Ba₂ZrFeO₆ (Fm3̄m) was studied in PET-OMat-S (machine-learned potential), where its bulk modulus B equals 98 GPa.

YNi₄Ge (Cmmm) was studied in PET-OMat-S (machine-learned potential), where its bulk modulus B equals 143 GPa.

Within DFT (PBEsol), KGeAs (P3m1) is found to have a bulk modulus B of 34 GPa.

Fe₂RuGa₃ (P4/mmm) was studied in DFT (r2SCAN) (remark: doubtful: it relaxed to a cell whose proportions differ from the given one's by over 8%), where its bulk modulus B equals 156 GPa.

Within hybrid DFT (HSE06), Ba₂V₂Se₂OF₂ (I4/mmm) (remark: not the ground state) is found to have a bulk modulus B of 67 GPa.

ScZnNiIn (F4̄3m) was studied in hybrid DFT (HSE06), where its bulk modulus B equals 102 GPa.

Within DFT (PBEsol), K2SrI4 (C2/m) is found to have a bulk modulus B of 9 GPa.

Sr2Ag2CoO2S2 (I4/mmm) was studied in DFT (PBEsol), where its bulk modulus B equals 83 GPa.